Within PBE, rhombohedral ordered Cd0.5Mg0.5S0.5Te0.5 [R3m] is found to have a formation energy per atom of -0.8 eV per atom.

Within PBEsol, monoclinic ordered Hf0.5Zr0.5WN2O2 [Cm] is found to have a formation energy per atom of -1.8 eV per atom.